Calculated properties

DFT-r2SCAN run on MgCuSb (space group Cmc21), neutral Mg-on-Sb antisite, 24-atom cell, from the pure elements finished: E_form = 1.61 eV
rMS-RPBEl run on CaLaPdAu (space group F-43m, No. 216), (1 1 0) surface plane, 7.6 Å thick film finished: WF = 2.68 eV
DFT-PBEsol run on Ca3Al2P4 (space group C2/c), Zn substituting for Al, 1 in 8 finished: substitution energy = 1.32 eV
DFT-r2SCAN run on AuGa (space group Pnma, No. 62), Si_Ga center, doped with 25% silicon finished: density of states N(E) averaged over approximately EF ± 0.4 eV = 0.270 states/eV per atom
r2SCAN+SOC run on V2Ru2Ga (space group Cmcm, No. 63), (0 0 1) surface plane, 8.3 Å thick film finished: density of states N(E) averaged over approximately EF ± 0.2 eV = 0.796 states/eV per atom
HSE03 run on SrNiCu2Ga4 (space group R-3m, No. 166), (10-10) surface plane, 5.9 Å thick film finished: computed energy gap = 0.00 eV
DFT-PBEsol run on Ba2Sr3Ca4 (space group C2/m), (001) surface, 8.6 Å film finished: WF = 2.58 eV
DFT-r2SCAN run on UPdSn (space group P63/mmc), (10-10) surface, 12.8 Å film finished: WF = 4.67 eV
DFT-r2SCAN run on ThFe2Si2 (space group I4/mmm), (100) surface, 6.0 Å film (remark: doubtful: it includes the strain energy of another functional's geometry) finished: surface energy = 2.16 J/m²
r2SCAN+D3(BJ) run on TaTe4Cl (space group C2/c, No. 15) finished: electron effective mass m* = 0.61 m₀
DFT-r2SCAN run on Sr5Ca2 (space group C2/m) finished: density of states N(E) averaged over approximately EF ± 0.2 eV = 1.247 states/eV per atom
DFT-r2SCAN run on Fe8Al (space group I4/mmm), neutral H interstitial, 27-atom cell finished: largest host-atom relaxation distance = 0.090 Å